crystal  space group  case  method  remark  result
WZ AlN(0001) between (0001)-oriented rhenium plates with no voltage across them  -  8 cation planes thick, hcp Re strained to fit the film, abrupt single-domain model, at the interface that the polarization points away from  r2SCAN+rVV10  not checked against measurements  areal density of N(film)–Re(electrode) contacts 20.0 per nm²; shortest contact distance between film N and electrode Re atoms 2.19 Å; average N–Re contact length (N in the film, Re in the electrode) 2.38 Å; areal density of Al(film)–Re(electrode) contacts 28.0 per nm²; shortest contact distance between film Al and electrode Re atoms 2.79 Å; average Al–Re contact length (Al in the film, Re in the electrode) 3.05 Å
Ru(0001) (clean surface)  -  C atom (in C6H18N3Ti; bonded to 3 H and N; C-N 1.46 Å; one of 5 alike) of the adsorbed product of the step Ti(NMe2)4 → Ti(NMe2)3* + NMe2*, coverage 0.99 × 10¹⁴ cm⁻²  r2SCAN ΔSCF on r2SCAN+rVV10 geometries  not checked against measurements; the product may have lower forms  XPS chemical shift of C 1s relative to carbon bonded to 3 H and N in gaseous tetrakis(dimethylamido)titanium, corrected by adding the adsorbate-free substrate's work function -0.40 eV; initial-state part of the C 1s shift (relative to C bonded to 3 H and N in gaseous Ti(NMe2)4, after adding the adsorbate-free surface's work function) 1.94 eV; final-state (screening) part of the C 1s shift (relative to C bonded to 3 H and N in gaseous Ti(NMe2)4, after adding the adsorbate-free surface's work function) -2.34 eV
reaction Ni(dmap)2* → Ni(CH3N(CH3)CHCH(CH3)O)(dmap)* + H* on Si-terminated NiSi2(111)  -  dmap: 1-dimethylamino-2-propoxide  r2SCAN+rVV10//rev-vdW-DF2  this method puts whole depositions too far uphill  reaction energy with each species adsorbed separately -1.81 eV
ligand redistribution SiH2I2(g) + Al(C2H5)3(g) → SiHI2CH2CH3(g) + AlH(C2H5)2(g)  -  -  PBE0-D3(BJ)//ωB97X-D3(BJ)  not checked against measurements  H(TS) − H(separated reactants) at 298 K on the singlet (S = 0) surface 34.9 kJ/mol
zincite (zinc(II) oxide)  -  O-site C, charge +1, spin 3/2, about C3v symmetry, nucleus: Zn with 3 O at 1.93 Å and 1 C at 2.17 Å, 2.17 Å from the atom with the most spin  PBEsol on HSE06 geometries  this charge is never the stable one  eQV_zz/h (⁶⁷Zn) 33.4 MHz; spin density integrated over the atom's Voronoi cell 0.119 electrons
CoAl (cobalt aluminide)  Pm-3m  -  DFT (PBEsol)  not checked against measurements  ballistic conductance per cross-sectional area of the bulk crystal for [10-1] transport at 300 K 0.436 ×10¹⁵ S/m²
surface of dried amorphous SiO2, with exposed Si atoms under strain and 1.4 free OH per square nanometre  -  O atom (in C5H7O2; bonded to C, and to Si of the surface; O-C 1.30 Å, O-surface Si 1.74 Å) of reacted acetylacetone (enol) (split into C5H7O2 (on Si) and H (on O)), coverage 0.69 × 10¹⁴ cm⁻²  r2SCAN on r2SCAN+rVV10 geometries  one small patch, and a learned potential made the glass; the surface is metastable, as it has a lower form; other products may be lower  ground-state Bader charge of O -1.35 e; QTAIM charge of O in the presence of the core hole, including the hole's charge -0.79 e; adsorbate's uptake of Bader electrons in response to core ionisation (overstates the charge transfer) 0.13
α-Al2O3  R-3c  Mo on Al's site  hybrid DFT (HSE06)  less sure for a partly filled d or f shell; a charge may not be stable; the host's gap may be too narrow  (2−/−) CTL above the VBM 7.72 eV; (2−/−) CTL below the CBM 0.39 eV; (3−/2−) CTL above the VBM 7.88 eV; (3−/2−) CTL below the CBM 0.23 eV
surface-fluorinated bixbyite In2O3(111) (F coverage: 3.4 atoms/nm²)  -  top In atom (originally bonded to 3 O and 3 F) carrying 2 Cl (the surface has 2 F fewer), 1.78 nm² surface cell  r2SCAN+rVV10  a state may be metastable  Bader charge q of the indium atom 1.91 e; total ligand charge from Bader analysis -1.24 e; outward displacement of the In atom 0.03 Å; shortest In–surface bond length 2.10 Å; number of surface bonds retained by the In atom 4
Si dangling bond (backed by three N) near the interface of SiO2 on Si3N4 (model 2)  -  depth in a-Si3N4 = 5.4 Å, relative to interface 1  hybrid DFT (HSE06)  one site in one model; this method missed its lab check  isotropic Si-29 hyperfine coupling constant of the atom with the largest spin density, charge state 0 -887.8 MHz
gaseous SbCl4⁻  -  singlet, anion of: antimony tetrachloride  ωB97X-D3(BJ)  -  net Hirshfeld charge on the Sb atom 0.38 e; lowest Cl Hirshfeld atomic charge -0.44 e; Hirshfeld charge of the most positive chlorine atom -0.25 e
wurtzite Zn0.67Mg0.33O doped with Ce (2.08% of cation sites), charge-compensated by cation vacancies (2.08% of cation sites)  -  stress-free, Zn30Mg16CeO48 SQS supercell, one configuration  r2SCAN+rVV10  -  theoretical density 4.798 g/cc; effective polar phonon frequency perpendicular to the c axis 382 cm-1; effective polar phonon frequency along c 384 cm-1
F_O in the TaN(001)/a-Al2O3/TaN(001) stack with 4.8 excess O per nm²  -  2.1 Å from the outermost atomic plane of the electrode at interface 1, coordinated by 2 Al and 1 Ta, 8.0×10¹³ cm⁻²  DFT (r2SCAN)  one site in one model; not checked against measurements  E_f at the electrode's EF (F2 and O2 molecule references) -0.24 eV
Sc(CH3NC(CH3)NCH2) adsorbed on Sc/Si-terminated ScSi(010) (axes c < a < b)  -  -  rev-vdW-DF2  -  Bader charge on the adsorbate (net) -0.43 e; adsorption-induced work function change at a coverage of one adsorbate per 1.16 nm² -0.17 eV; largest harmonic frequency of the adsorbed species 3060 cm-1
SiH4(ads) on Si-terminated t-MoSi2(112) (F precoverage = 14.5 nm⁻²)  -  surface cell area 1.24 nm²  r2SCAN+rVV10//rev-vdW-DF2  the same calculation in rev-vdW-DF2 missed its lab check on clean surfaces; the surface itself rearranges; the layer has a lower arrangement that the search missed; may include a further rebuilding of the surface  binding energy to the surface (negative if bound) -0.46 eV; change in E_ads with respect to the pristine surface (positive = less strongly bound) -0.24 eV
Ge(SiH3)(OH)2-SiH3 + H2O2 reaction in water (Ge–Si bond oxidation, cluster model of SiGe)  -  no further explicit waters, etchant at 1 mol/L, one-step oxidation  r2SCAN-D4/SMD//B3LYP-D4  this method missed its lab check  reactant-complex free energy at 25 °C, referenced to the free reactants 15.4 kJ/mol; Gibbs energy of the transition state relative to the separated reactants (Ge-O forms, Si-O forms, Ge-Si breaks, O-O breaks and H transfer, 25 °C) 88.9 kJ/mol; ΔG of the product complex vs. separated reactants (25 °C) -443.2 kJ/mol
neutral Si atom interacting with a neutral Sr atom in vacuum  -  spin-polarized (unrestricted), lowest state found  scalar-relativistic r2SCAN  -  expectation value of S² at a separation of 0.5 Å 2.01; expectation value of S² at a separation of 0.6 Å 0.00; expectation value of S² at a separation of 0.7 Å 2.01; expectation value of S² at a separation of 0.8 Å 6.03; expectation value of S² at a separation of 0.9 Å 6.03; expectation value of S² at a separation of 1 Å 0.00
Ca-Zr co-doped wurtzite AlN with 16.7% Ca and 16.7% Zr on the cation sites  -  (0001) growth plane, -2% biaxial strain, disorder represented by a single quasi-random Al32Ca8Zr8N48 supercell  r2SCAN+rVV10  not checked against measurements  cell parameter a 3.240 Å; cell parameter c 5.252 Å
interstitial N in the subsurface of Al/Ni-terminated NiAl(110)  -  N coverage of 1.4 atoms/nm², most favorable site 2.15 to 4.3 Å beneath the surface  RPBE on rescaled rev-vdW-DF2 geometries  the same calculation in rev-vdW-DF2 missed its lab check on pure metals  absorption energy of N relative to NH3(g) − 3/2 H2(g) (negative = exothermic) 2.54 eV; energy with respect to surface-adsorbed N 1.58 eV
gaseous AlMe2(tBu)  -  name: (tert-butyl)dimethylaluminium  r2SCAN-D4//ωB97X-D3(BJ)  -  first adiabatic ionization energy 7.36 eV
the gas-phase protolysis NbCl5 + (CH3)3CNH2 → Nb((CH3)3CNH)Cl4 + HCl  -  -  transition-state theory with Eckart tunneling on PBE0-D3(BJ)//ωB97X-D3(BJ)  the same calculation in ωB97M-V missed its lab check on rates  log10(k∞/cm³ molecule⁻¹ s⁻¹) at 100 °C -19.0; log10(k∞/cm³ molecule⁻¹ s⁻¹) at 200 °C -18.2; log10(k∞/cm³ molecule⁻¹ s⁻¹) at 300 °C -17.6; log10(k∞/cm³ molecule⁻¹ s⁻¹) at 400 °C -17.2
reaction Al(CH3CH(CH2)CH3)3* → Al(CH3CH(CH2)CH3)2* + CH3CH(CH2)CH3* on Al-terminated θ-CuAl2(001) precovered with 1.1 acac per nm²  -  1.83 nm² cell, acac: acetylacetonate  r2SCAN+rVV10//rev-vdW-DF2  the same calculation in rev-vdW-DF2 missed its lab check on clean surfaces' barriers; the surface itself rearranges; the barrier may be too high, as the path starts above the reactants' lowest state; the layer rearranges into a higher form than its reference, and a lower one may exist  forward barrier Ea,fwd, referenced to the adsorbed reactant 0.60 eV
aqueous Ti(OH)2F-OTi(OH)3 + HF reaction (Ti–O cleavage, TiO2 cluster model)  -  3 extra explicit H2O, [etchant] = 1 M, incoming ligand coordinates to the metal first  ωB97M-V/SMD//B3LYP-D4  this method missed its lab check; includes the metal's uptake of water; the metal may hold too few waters; forms with a further bridge, which can be much lower, were left out  electronic energy of the post-reactive complex measured from the reactants at infinite separation -80.7 kJ/mol
amorphous Ga-Zn oxide (Ga:Zn = 5:1)  -  O atom (bonded to 2 Ga and 1 Zn at 1.84 to 1.98 Å), defect-free, quenched sample 1  LAK on r2SCAN geometries  such values missed their lab check; a learned potential made the glass  ¹⁷O quadrupolar coupling constant C_Q 5.79 MHz